Calculated properties

Formula	Functional	Remark	Energy change of the surface reaction, each species adsorbed on its own [eV]
the reaction cyclo[CH2CH2CH2CH2CH2CH2CH2CH]* → cyclo[CH2CH2CH2CH2CH2CH2CHCH]* + H* on Ir(211)	optB88-vdW//rev-vdW-DF2	not checked against measurements	-0.78